Relaxed structures from a DFT study of these cases:
- La on Si's site with added H near the interface of nitrided SiO2 on the polar faces of 4H-SiC
- La on Si's site near the interface of nitrided SiO2 on the polar faces of 4H-SiC

They can include metastable forms and reference structures, such as a clean host or a free molecule. Learned potentials proposed many of the starting structures, and made any amorphous part.

A periodic cell (C83H4LaN13O62Si121, charge +1, net moment 1 μB), relaxed in r2SCAN:
284
Lattice="11.0972 0 0 -0.4268 11.089 0 -0.4669 -0.38 26.8402" pbc="T T T"
C 7.989 0.72 0.539
C 2.025 2.075 0.717
C 6.342 6.537 0.747
C 3.287 7.305 0.688
C 0.21 7.969 0.68
C 10.13 2.958 0.791
N 5.006 1.397 0.916
C 1.217 5.075 0.858
N 8.379 8.808 0.882
N 5.408 9.587 0.861
N 2.452 10.27 0.941
N 10.546 10.991 0.896
N 7.094 3.628 0.959
N 4.194 4.303 0.967
N 9.252 5.845 0.997
Si 7.107 10.028 1.244
Si 9.731 1.155 1.301
Si 6.683 1.922 1.335
Si 5.029 7.873 1.268
Si 1.995 8.571 1.323
Si 10.05 9.31 1.288
Si 1.578 0.343 1.357
Si 3.758 2.606 1.351
Si 0.763 3.35 1.418
Si 8.776 4.156 1.414
Si 5.843 4.798 1.421
Si 2.946 5.534 1.415
Si 8.051 7.098 1.392
Si 4.141 10.778 1.352
Si -0.156 6.27 1.452
C 1.581 0.398 3.249
C 9.688 1.155 3.211
C 6.715 1.877 3.228
C 4.997 7.794 3.19
C 1.994 8.519 3.227
C 10.131 9.262 3.208
C 7.133 10.049 3.177
C 4.146 10.754 3.245
C 3.717 2.611 3.253
C 0.745 3.354 3.289
C 8.83 4.111 3.284
C 5.858 4.852 3.29
C 2.885 5.585 3.284
C -0.118 6.311 3.303
C 7.983 7.08 3.269
Si 6.702 8.32 3.849
Si 8.84 10.508 3.836
Si 6.284 0.162 3.862
Si 3.289 0.888 3.882
Si 0.305 1.622 3.879
Si 8.409 2.377 3.873
Si 5.436 3.113 3.875
Si 2.456 3.852 3.894
Si 10.543 4.588 3.9
Si 7.559 5.353 3.906
Si 4.585 6.085 3.892
Si 1.592 6.804 3.891
Si 9.692 7.56 3.891
Si 3.715 9.025 3.851
Si 0.726 9.764 3.871
C 8.841 10.504 5.747
C 6.289 0.161 5.767
C 3.296 0.893 5.787
C 0.308 1.628 5.784
C 8.415 2.378 5.77
C 5.45 3.121 5.763
C 2.451 3.857 5.779
C 10.539 4.603 5.777
C 7.56 5.353 5.791
C 4.581 6.085 5.787
C 1.586 6.805 5.783
C 9.69 7.561 5.78
C 6.698 8.306 5.766
C 3.716 9.022 5.764
C 0.734 9.765 5.785
Si 1.591 0.396 6.419
Si 9.687 1.137 6.376
Si 6.713 1.883 6.397
Si 3.751 2.63 6.359
Si 0.724 3.377 6.361
Si 8.831 4.111 6.389
Si 5.859 4.85 6.401
Si 2.876 5.583 6.4
Si -0.131 6.33 6.394
Si 7.982 7.076 6.406
Si 4.998 7.805 6.409
Si 2.011 8.521 6.396
Si 10.118 9.278 6.396
Si 7.138 10.02 6.397
Si 4.159 10.748 6.385
C 3.776 2.644 8.228
C 0.706 3.401 8.231
C 9.678 1.14 8.254
C 6.706 1.885 8.3
C 8.824 4.117 8.272
C 5.859 4.852 8.298
C 2.877 5.578 8.294
C -0.139 6.341 8.282
C 7.985 7.071 8.309
C 4.996 7.797 8.315
C 2.005 8.5 8.286
C 10.122 9.276 8.285
C 7.143 10.015 8.303
C 4.174 10.743 8.279
C 1.605 0.405 8.38
Si 2.053 2.218 8.753
Si 10.088 2.865 8.844
Si 10.919 -0.096 8.931
Si 7.982 0.654 8.932
Si 4.996 1.382 8.906
Si 7.13 3.615 8.922
Si 4.164 4.36 8.922
Si 1.154 5.138 8.882
Si 9.264 5.831 8.925
Si 6.283 6.571 8.94
Si 0.292 8.052 8.94
Si 8.425 8.791 8.947
Si 5.445 9.51 8.943
Si 2.503 10.181 8.91
Si 3.293 7.29 8.96
C 2.159 2.655 10.523
C 10.082 2.862 10.708
C 2.679 9.959 10.739
C 10.756 -0.131 10.768
C 7.939 0.666 10.843
C 4.938 1.367 10.828
C 7.127 3.609 10.828
C 4.202 4.398 10.848
C 1.138 5.209 10.771
C 9.263 5.82 10.839
C 6.29 6.565 10.845
C 3.3 7.231 10.882
C 0.282 8.061 10.865
C 8.421 8.766 10.858
C 5.487 9.474 10.857
Si 0.669 3.485 11.173
La 1.802 0.61 11.395
Si 9.663 1.163 11.439
Si 6.667 1.889 11.445
Si 8.85 4.083 11.434
Si 3.791 2.726 11.463
Si 5.897 4.862 11.484
Si 2.851 5.55 11.498
Si -0.149 6.344 11.497
Si 7.986 7.059 11.456
Si 4.997 7.753 11.504
Si 2.008 8.44 11.503
Si 10.104 9.296 11.498
Si 7.156 10.008 11.473
Si 4.214 10.669 11.464
C 0.734 3.251 12.902
H 0.892 0.149 13.211
C 6.654 1.89 13.319
C 7.984 7.06 13.329
C 9.711 1.182 13.367
C 3.638 2.594 13.386
C 8.884 4.055 13.359
C 5.888 4.833 13.399
C 2.814 5.502 13.436
C -0.144 6.261 13.448
C 4.958 7.727 13.435
C 1.942 8.496 13.426
C 7.103 10.019 13.368
C 4.089 10.707 13.385
C 10.118 9.315 13.46
Si 8.379 2.365 13.94
Si 2.189 3.756 13.912
Si -0.397 4.407 13.891
Si 7.643 5.331 13.945
Si 6.243 0.167 13.973
Si 5.414 3.132 14.013
Si 9.654 7.575 14.008
Si 6.688 8.27 13.999
Si 3.662 8.96 13.984
Si 8.795 10.558 13.994
C 1.463 0.41 14.103
Si 3.328 0.885 14.136
Si 0.266 1.909 14.123
Si 4.543 5.966 14.072
Si 1.546 6.708 14.122
Si 0.683 9.644 14.328
C 0.698 3.425 15.238
H 6.701 8.268 15.48
O 8.38 2.201 15.581
O 7.913 5.418 15.562
O 3.464 8.876 15.61
O 8.569 10.748 15.628
N 6.314 0.417 15.712
O 3.676 0.988 15.726
O 4.536 5.682 15.71
N 9.496 7.717 15.725
N 5.381 3.12 15.765
N 1.614 6.685 15.908
N 0.744 9.27 16.01
Si 7.934 0.762 16.23
H 0.681 3.456 16.325
Si 5.11 1.49 16.35
Si 2.161 8.293 16.397
Si 8.953 6.261 16.474
O 10.31 5.365 16.74
Si 4.987 4.503 16.76
Si 10.45 8.655 16.831
Si 0.582 6.141 17.235
O 7.913 0.878 17.804
O 3.875 3.909 17.823
O 6.084 5.167 17.754
O 8.193 6.737 17.784
O -0.007 7.547 17.828
O 2.658 8.214 17.904
O 9.711 9.586 17.917
O 4.985 1.556 17.96
Si 6.844 6.339 18.571
O 1.148 5.542 18.652
O 5.933 7.67 18.718
O 0.276 0.581 18.814
Si 3.986 2.581 18.77
O 2.536 1.891 18.908
Si 7.605 0.388 19.31
O 2.043 10.315 19.294
O 6.019 10.333 19.341
Si 9.989 10.431 19.267
Si 2.479 8.762 19.407
Si 1.734 0.654 19.528
O 8.994 -0.222 19.823
Si 5.534 8.832 19.781
O 7.409 5.8 19.974
O 10.129 6.174 20.138
Si 0.671 6.302 20.059
O 1.43 7.76 20.139
O 3.947 8.77 20.07
O 7.372 1.734 20.162
O 4.565 2.834 20.242
O -0.396 9.775 20.6
Si 8.785 5.506 20.784
O 8.898 3.88 20.892
O 1.47 0.797 21.133
O 6.259 8.441 21.161
Si 7.88 2.707 21.368
O 1.178 5.577 21.42
Si 5.087 2.629 21.759
Si 0.217 10.663 21.841
O 6.509 3.393 21.916
O 5.4 1.083 22.154
O 8.567 6.148 22.239
O 7.622 10.412 22.18
O 8.61 1.836 22.523
Si 6.617 9.205 22.525
O 10.542 0.105 22.761
O 3.946 3.135 22.765
O 1.251 9.893 22.822
Si 8.98 0.336 23.013
Si 1.279 5.769 23.019
O 5.309 9.818 23.24
O 2.339 6.917 23.435
Si 5.27 0.241 23.533
Si 7.72 6.611 23.513
O 7.324 8.164 23.491
O 1.805 4.378 23.624
O 6.389 5.7 23.665
O -0.115 6.149 23.73
O 3.714 0.217 23.888
Si 3.173 3.667 24.069
Si 2.029 10.352 24.176
O 8.641 0.018 24.582
O 4.581 7.319 24.684
O 6.147 0.872 24.765
O 4.201 4.678 24.801
Si 5.291 5.865 24.827
O 8.622 6.53 24.831
Si 2.984 7.519 24.782
O 2.563 9.051 24.946
O 1.497 0.128 25.14
O 2.66 2.521 25.089
Si 10.12 6.062 25.096
O -0.053 2.164 25.203
O 8.27 2.38 25.343
Si 7.606 0.876 25.504
O 9.992 4.478 25.459
Si 1.42 1.653 25.683
Si 9.737 2.921 25.811
O 2.525 6.697 26.116
O -0.288 7.163 26.112
O 6.135 5.884 26.2
H 0.796 4.697 26.608

A periodic cell (C83H4LaN13O62Si121, charge +1, net moment 1 μB), relaxed in r2SCAN:
284
Lattice="11.0972 0 0 -0.4268 11.089 0 -0.4669 -0.38 26.8402" pbc="T T T"
C 7.97 0.708 0.53
C 2.005 2.063 0.713
C 6.324 6.525 0.748
C 3.268 7.293 0.686
C 0.192 7.956 0.676
C 10.111 2.946 0.786
N 4.984 1.383 0.91
C 1.198 5.064 0.853
N 8.356 8.793 0.876
N 5.386 9.572 0.856
N 2.43 10.256 0.935
N 10.525 10.977 0.888
N 7.074 3.616 0.956
N 4.173 4.29 0.966
N 9.232 5.833 0.995
Si 7.084 10.014 1.236
Si 1.557 0.329 1.349
Si 9.71 1.142 1.292
Si 6.661 1.908 1.329
Si 3.737 2.593 1.349
Si 5.008 7.86 1.269
Si 1.976 8.557 1.321
Si 10.028 9.295 1.279
Si 4.119 10.764 1.347
Si 0.745 3.338 1.413
Si 8.756 4.144 1.41
Si 5.822 4.785 1.42
Si 2.926 5.521 1.415
Si -0.175 6.256 1.449
Si 8.03 7.084 1.391
C 1.558 0.383 3.24
C 9.662 1.141 3.2
C 6.689 1.862 3.223
C 3.694 2.597 3.249
C 4.973 7.78 3.191
C 1.974 8.503 3.222
C 10.106 9.244 3.198
C 7.107 10.034 3.171
C 4.123 10.739 3.239
C 0.725 3.341 3.282
C 8.809 4.097 3.28
C 5.835 4.837 3.29
C 2.864 5.57 3.285
C -0.138 6.293 3.301
C 7.959 7.064 3.267
Si 6.678 8.304 3.846
Si 8.815 10.492 3.823
Si 6.258 0.147 3.859
Si 3.267 0.874 3.875
Si 0.28 1.611 3.864
Si 8.383 2.363 3.862
Si 5.41 3.097 3.877
Si 2.435 3.837 3.896
Si 10.524 4.57 3.899
Si 7.536 5.336 3.904
Si 4.563 6.07 3.894
Si 1.571 6.791 3.892
Si 9.669 7.539 3.882
Si 3.691 9.012 3.851
Si 0.702 9.744 3.857
C 8.811 10.486 5.734
C 6.258 0.146 5.768
C 3.269 0.878 5.775
C 0.277 1.615 5.76
C 8.383 2.366 5.758
C 5.419 3.103 5.768
C 2.428 3.842 5.783
C 10.521 4.58 5.78
C 7.535 5.332 5.791
C 4.559 6.071 5.791
C 1.566 6.793 5.787
C 9.664 7.531 5.768
C 6.673 8.289 5.764
C 3.691 9.01 5.766
C 0.705 9.742 5.761
Si 9.655 1.127 6.344
Si 1.56 0.378 6.381
Si 6.685 1.867 6.396
Si 3.719 2.609 6.374
Si 0.708 3.35 6.369
Si 8.81 4.093 6.386
Si 5.832 4.831 6.405
Si 2.854 5.568 6.405
Si -0.15 6.308 6.391
Si 7.956 7.054 6.399
Si 4.972 7.792 6.41
Si 1.986 8.515 6.402
Si 10.089 9.248 6.362
Si 7.106 10.005 6.39
Si 4.125 10.737 6.393
C 9.636 1.133 8.222
C 3.735 2.615 8.248
C 0.701 3.362 8.247
C 10.079 9.237 8.247
C 1.543 0.376 8.289
C 6.682 1.871 8.303
C 8.807 4.096 8.272
C 5.831 4.83 8.305
C 2.856 5.567 8.301
C -0.155 6.315 8.283
C 7.956 7.046 8.303
C 4.97 7.788 8.318
C 1.981 8.511 8.299
C 7.105 10 8.301
C 4.125 10.738 8.293
Si 10.876 -0.117 8.787
Si 2.02 2.134 8.804
Si 10.081 2.85 8.836
Si 7.958 0.637 8.916
Si 4.973 1.372 8.92
Si 7.113 3.599 8.925
Si 4.131 4.334 8.932
Si 1.14 5.103 8.886
Si 9.246 5.812 8.92
Si 6.251 6.554 8.939
Si 0.271 8.032 8.924
Si 8.384 8.766 8.926
Si 5.397 9.507 8.949
Si 2.427 10.224 8.944
Si 3.264 7.29 8.959
H 0.341 10.71 10.514
C 2.13 2.407 10.589
C 10.098 2.846 10.707
C 10.367 10.878 10.672
C 7.991 0.636 10.837
C 4.981 1.369 10.848
C 7.132 3.599 10.832
C 1.142 5.155 10.78
C 9.256 5.806 10.834
C 6.261 6.554 10.846
C 8.376 8.748 10.843
C 2.523 10.121 10.788
C 4.173 4.374 10.865
C 3.268 7.262 10.883
C 0.264 8.036 10.852
C 5.429 9.492 10.873
Si 0.712 3.413 11.181
Si 9.702 1.166 11.422
Si 8.855 4.072 11.432
Si 7.963 7.036 11.45
Si 6.699 1.877 11.453
Si 3.776 2.679 11.462
Si 5.877 4.843 11.485
Si 2.841 5.557 11.502
Si -0.146 6.311 11.489
Si 4.973 7.758 11.508
Si 1.981 8.503 11.494
Si 10.056 9.214 11.48
Si 7.12 9.997 11.475
Si 4.142 10.706 11.476
La 1.701 0.678 12.035
C 0.747 3.226 12.938
C 9.769 1.161 13.348
C 6.688 1.885 13.33
C 7.989 7.059 13.322
C 8.901 4.052 13.357
C 5.892 4.832 13.399
C 2.813 5.516 13.439
C -0.138 6.26 13.439
C 4.954 7.733 13.438
C 1.937 8.528 13.422
C 10.13 9.325 13.424
C 7.103 10.017 13.371
C 4.073 10.739 13.448
C 3.65 2.577 13.457
Si 8.421 2.357 13.928
Si 2.205 3.769 13.938
Si -0.384 4.408 13.897
Si 7.65 5.327 13.942
Si 6.257 0.173 13.997
Si 5.442 3.132 14.03
Si 9.667 7.576 13.997
Si 6.687 8.265 13.999
Si 3.659 8.975 13.993
Si 8.811 10.547 13.97
Si 4.545 5.97 14.071
Si 1.544 6.731 14.117
Si 0.297 1.897 14.237
Si 0.691 9.715 14.32
C 1.529 0.467 14.37
Si 3.365 0.903 14.371
C 0.696 3.475 15.269
H 6.704 8.26 15.479
O 8.479 2.185 15.567
O 7.921 5.423 15.558
O 3.459 8.88 15.617
O 8.638 10.73 15.611
N 6.402 0.432 15.739
O 4.541 5.68 15.708
N 9.497 7.731 15.711
N 5.483 3.146 15.786
O 3.809 1.02 15.918
N 1.608 6.698 15.904
N 0.732 9.276 15.997
Si 8.027 0.753 16.231
Si 5.266 1.538 16.435
H 0.68 3.525 16.355
Si 2.15 8.304 16.395
Si 8.959 6.274 16.465
O 10.311 5.381 16.742
Si 5.022 4.52 16.763
Si 10.444 8.673 16.824
Si 0.581 6.159 17.234
O 8.005 0.89 17.805
O 3.908 3.912 17.814
O 6.103 5.197 17.76
O 8.213 6.759 17.778
O -0.01 7.566 17.824
O 2.654 8.213 17.899
O 9.712 9.609 17.914
O 5.163 1.644 18.046
O 1.149 5.557 18.649
Si 6.867 6.366 18.57
O 5.964 7.702 18.7
O 0.329 0.589 18.794
Si 4.058 2.61 18.794
O 2.631 1.865 18.901
Si 7.653 0.415 19.312
O 2.076 10.312 19.301
O 6.07 10.356 19.331
Si 10.024 10.455 19.258
Si 2.505 8.76 19.405
Si 1.783 0.657 19.521
O 9.045 -0.176 19.843
Si 5.569 8.857 19.767
O 7.427 5.823 19.972
O 10.142 6.2 20.148
Si 0.684 6.312 20.063
O 1.461 7.76 20.146
O 3.982 8.781 20.05
O 7.4 1.761 20.159
O 4.575 2.915 20.277
O -0.361 9.784 20.583
Si 8.798 5.529 20.789
O 8.917 3.903 20.898
O 1.494 0.811 21.122
O 6.292 8.454 21.145
Si 7.907 2.723 21.376
O 1.185 5.576 21.42
Si 5.108 2.655 21.781
Si 0.24 10.673 21.828
O 6.539 3.4 21.944
O 5.402 1.096 22.139
O 8.564 6.166 22.242
O 7.628 10.428 22.181
O 8.643 1.846 22.522
Si 6.626 9.217 22.516
O 10.559 0.103 22.749
O 3.972 3.141 22.801
O 1.269 9.899 22.808
Si 9 0.343 23.011
Si 1.279 5.767 23.02
O 5.301 9.822 23.206
O 2.332 6.92 23.437
Si 5.27 0.245 23.513
Si 7.712 6.623 23.514
O 7.319 8.178 23.494
O 1.81 4.377 23.623
O 6.378 5.715 23.663
O -0.12 6.138 23.726
O 3.717 0.225 23.882
Si 3.174 3.672 24.088
Si 2.034 10.358 24.169
O 8.658 0.024 24.579
O 6.151 0.862 24.746
O 4.573 7.327 24.692
O 4.192 4.69 24.823
Si 5.285 5.875 24.832
O 8.615 6.533 24.83
Si 2.975 7.523 24.785
O 2.561 9.057 24.944
O 1.493 0.131 25.126
O 2.651 2.525 25.1
Si 10.111 6.056 25.091
O -0.065 2.162 25.199
O 8.255 2.378 25.338
Si 7.603 0.869 25.495
O 9.976 4.473 25.453
Si 1.407 1.651 25.68
Si 9.723 2.916 25.806
O 2.508 6.697 26.112
O -0.296 7.153 26.109
O 6.133 5.888 26.202
H 0.78 4.688 26.603

A periodic cell (C83H4LaN13O62Si121, charge +2), relaxed in r2SCAN:
284
Lattice="11.0972 0 0 -0.4268 11.089 0 -0.4669 -0.38 26.8402" pbc="T T T"
C 7.97 0.706 0.529
C 2.005 2.061 0.713
C 6.324 6.522 0.746
C 3.268 7.29 0.682
C 0.194 7.953 0.674
C 10.112 2.945 0.785
N 4.985 1.381 0.91
C 1.199 5.061 0.853
N 8.357 8.791 0.877
N 5.387 9.572 0.856
N 2.431 10.254 0.935
N 10.525 10.975 0.889
N 7.075 3.613 0.958
N 4.174 4.287 0.966
N 9.232 5.831 0.997
Si 7.085 10.014 1.23
Si 1.557 0.328 1.343
Si 9.71 1.141 1.287
Si 6.662 1.906 1.324
Si 3.737 2.591 1.343
Si 5.01 7.86 1.263
Si 1.976 8.557 1.317
Si 10.029 9.294 1.274
Si 4.12 10.763 1.341
Si 0.745 3.335 1.41
Si 8.758 4.141 1.407
Si 5.822 4.782 1.417
Si 2.927 5.517 1.411
Si -0.174 6.253 1.446
Si 8.032 7.082 1.388
C 1.558 0.381 3.239
C 9.664 1.139 3.2
C 6.69 1.861 3.223
C 3.694 2.595 3.248
C 4.974 7.777 3.188
C 1.975 8.5 3.221
C 10.107 9.241 3.198
C 7.109 10.032 3.17
C 4.124 10.737 3.238
C 0.726 3.339 3.282
C 8.81 4.094 3.281
C 5.836 4.834 3.29
C 2.864 5.568 3.284
C -0.137 6.29 3.301
C 7.96 7.062 3.268
Si 6.679 8.303 3.84
Si 3.693 9.01 3.845
Si 8.815 10.49 3.818
Si 6.259 0.145 3.853
Si 3.268 0.872 3.868
Si 0.28 1.608 3.859
Si 8.383 2.361 3.859
Si 5.41 3.094 3.872
Si 2.435 3.834 3.89
Si 10.525 4.566 3.896
Si 7.537 5.333 3.9
Si 4.564 6.068 3.888
Si 1.572 6.788 3.887
Si 9.67 7.537 3.879
Si 0.703 9.743 3.851
C 8.813 10.483 5.734
C 6.26 0.144 5.766
C 3.271 0.877 5.774
C 0.278 1.612 5.761
C 8.384 2.363 5.758
C 5.419 3.1 5.769
C 2.429 3.839 5.783
C 10.522 4.576 5.783
C 7.535 5.329 5.791
C 4.559 6.068 5.79
C 1.566 6.79 5.786
C 9.665 7.528 5.77
C 6.674 8.286 5.763
C 3.692 9.008 5.763
C 0.706 9.739 5.762
Si 9.656 1.123 6.34
Si 1.561 0.376 6.367
Si 6.687 1.865 6.39
Si 3.719 2.607 6.367
Si 0.71 3.347 6.363
Si 8.809 4.09 6.381
Si 5.833 4.829 6.399
Si 2.854 5.567 6.397
Si -0.149 6.304 6.387
Si 7.956 7.052 6.395
Si 4.974 7.79 6.403
Si 1.987 8.511 6.392
Si 10.089 9.245 6.359
Si 7.108 10.002 6.383
Si 4.128 10.734 6.383
C 9.638 1.129 8.224
C 1.543 0.368 8.287
C 6.684 1.869 8.302
C 3.734 2.615 8.251
C 0.703 3.358 8.253
C 8.806 4.093 8.271
C 5.831 4.828 8.305
C 2.856 5.566 8.3
C -0.154 6.311 8.284
C 7.956 7.043 8.304
C 4.97 7.785 8.315
C 1.981 8.507 8.296
C 10.079 9.235 8.251
C 7.106 9.998 8.3
C 4.129 10.737 8.288
Si 10.875 -0.122 8.792
Si 2.019 2.123 8.786
Si 10.076 2.846 8.833
Si 7.959 0.634 8.914
Si 4.977 1.371 8.912
Si 7.112 3.598 8.921
Si 4.132 4.336 8.923
Si 1.141 5.099 8.879
Si 9.244 5.81 8.917
Si 6.251 6.552 8.934
Si 3.265 7.289 8.948
Si 0.27 8.028 8.918
Si 8.383 8.764 8.922
Si 5.4 9.504 8.939
Si 2.432 10.221 8.915
H 0.362 10.773 10.525
C 2.126 2.356 10.594
C 10.091 2.841 10.707
C 10.386 10.89 10.688
C 7.991 0.634 10.838
C 4.985 1.372 10.847
C 7.129 3.598 10.832
C 1.147 5.134 10.781
C 9.254 5.803 10.834
C 6.256 6.553 10.845
C 0.263 8.028 10.85
C 8.376 8.752 10.842
C 2.52 10.141 10.775
C 4.161 4.375 10.861
C 3.264 7.275 10.878
C 5.424 9.489 10.869
Si 0.697 3.39 11.181
Si 9.703 1.162 11.425
Si 8.85 4.072 11.432
Si 7.963 7.036 11.449
Si 6.706 1.878 11.454
Si 3.79 2.677 11.468
Si 5.876 4.841 11.487
Si 2.836 5.561 11.506
Si -0.15 6.3 11.491
Si 4.972 7.758 11.509
Si 1.964 8.5 11.495
Si 10.06 9.216 11.478
Si 7.12 9.997 11.475
Si 4.16 10.715 11.475
La 1.765 0.672 12.08
C 0.748 3.212 12.941
C 6.685 1.885 13.331
C 7.984 7.058 13.321
C 9.759 1.159 13.351
C 8.898 4.05 13.357
C 5.888 4.832 13.4
C 2.809 5.516 13.44
C -0.14 6.257 13.439
C 4.949 7.733 13.438
C 1.934 8.53 13.414
C 10.123 9.322 13.421
C 7.098 10.015 13.371
C 4.072 10.74 13.443
C 3.648 2.575 13.457
Si 8.414 2.358 13.934
Si 2.203 3.769 13.943
Si -0.393 4.41 13.899
Si 7.648 5.329 13.945
Si 6.261 0.176 14.003
Si 5.448 3.134 14.04
Si 9.659 7.573 13.999
Si 6.684 8.264 14.002
Si 3.658 8.975 13.991
Si 8.803 10.544 13.975
Si 4.543 5.969 14.077
Si 1.541 6.729 14.122
Si 0.267 1.902 14.229
Si 0.677 9.686 14.307
C 1.522 0.458 14.355
Si 3.392 0.907 14.378
C 0.687 3.473 15.268
H 6.699 8.258 15.482
O 8.475 2.183 15.571
O 7.925 5.424 15.557
O 3.451 8.897 15.612
O 8.632 10.73 15.612
N 6.394 0.434 15.74
O 4.534 5.678 15.709
N 9.494 7.738 15.709
N 5.476 3.146 15.79
O 3.798 1.019 15.926
N 1.604 6.717 15.902
N 0.727 9.294 15.989
Si 8.022 0.753 16.242
Si 5.262 1.54 16.448
H 0.665 3.517 16.353
Si 2.15 8.319 16.403
Si 8.958 6.28 16.469
O 10.317 5.392 16.734
Si 5.02 4.524 16.774
Si 10.432 8.687 16.827
Si 0.579 6.172 17.242
O 7.995 0.891 17.811
O 3.907 3.915 17.819
O 6.109 5.204 17.754
O 8.212 6.768 17.778
O -0.009 7.584 17.818
O 2.652 8.229 17.902
O 9.707 9.627 17.911
O 5.156 1.646 18.053
O 1.15 5.569 18.648
Si 6.868 6.372 18.577
O 5.962 7.705 18.701
O 0.333 0.594 18.791
Si 4.055 2.617 18.809
O 2.63 1.873 18.908
Si 7.65 0.419 19.325
O 2.08 10.321 19.303
O 6.07 10.358 19.335
Si 10.025 10.465 19.263
Si 2.506 8.769 19.416
Si 1.783 0.664 19.53
O 9.047 -0.168 19.846
Si 5.57 8.859 19.775
O 7.433 5.823 19.971
O 10.145 6.201 20.146
Si 0.687 6.315 20.073
O 1.46 7.765 20.145
O 3.983 8.782 20.054
O 7.398 1.768 20.165
O 4.582 2.926 20.285
O -0.358 9.788 20.58
Si 8.802 5.53 20.794
O 8.92 3.906 20.901
O 1.49 0.814 21.128
O 6.296 8.453 21.148
Si 7.911 2.728 21.384
O 1.191 5.576 21.423
Si 5.113 2.66 21.79
Si 0.24 10.672 21.833
O 6.544 3.403 21.953
O 5.402 1.098 22.141
O 8.567 6.17 22.244
O 7.622 10.434 22.18
O 8.649 1.848 22.525
Si 6.625 9.22 22.52
O 10.558 0.094 22.753
O 3.974 3.145 22.806
O 1.272 9.897 22.808
Si 9 0.343 23.012
Si 1.284 5.767 23.024
O 5.297 9.821 23.206
O 2.34 6.92 23.438
Si 5.268 0.245 23.513
Si 7.713 6.629 23.516
O 7.324 8.184 23.498
O 1.81 4.378 23.63
O 6.379 5.722 23.663
O -0.116 6.142 23.727
O 3.715 0.227 23.884
Si 3.176 3.673 24.093
Si 2.034 10.357 24.17
O 8.657 0.023 24.581
O 6.149 0.861 24.748
O 4.576 7.329 24.71
O 4.193 4.692 24.83
Si 5.288 5.875 24.833
O 8.617 6.535 24.833
Si 2.978 7.526 24.786
O 2.56 9.057 24.949
O 1.492 0.129 25.128
O 2.653 2.526 25.106
Si 10.112 6.057 25.087
O -0.064 2.162 25.198
O 8.253 2.38 25.34
Si 7.602 0.87 25.491
O 9.977 4.475 25.456
Si 1.408 1.65 25.676
Si 9.723 2.917 25.802
O 2.504 6.697 26.114
O -0.293 7.152 26.11
O 6.139 5.882 26.204
H 0.779 4.684 26.603
